DFT results

r2SCAN+rVV10 predicts that a parallel bilayer of H-WTe2 on SnS2 with its upper layer shifted 5/6 of the cell's long diagonal from AbC CaC stacking (sites lettered from the bottom, anions in capitals, strained to a common lattice, AbC AbA is at 1/3) (remark: not checked against measurements; rough, as the gap is nearly or fully closed) has an energy relative to AbC AbA stacking of 42.66 meV per unit cell, an interlayer gap Δz between the interfacial atomic planes of 3.698 Å and a change in electrostatic potential from the bottom vacuum to the top vacuum of 183.3 mV.
optB86b-vdW gives a parallel bilayer of H-WTe2 on ZrS2 in AbC BcB stacking (sites lettered from the bottom, anions in capitals, strained to a common lattice) (remark: not checked against measurements; rough, as the gap is nearly or fully closed; sensitive to the choice of valence shells) an energy relative to AbC AbA stacking of 17.44 meV per unit cell and an interlayer gap Δz between the interfacial atomic planes of 3.219 Å.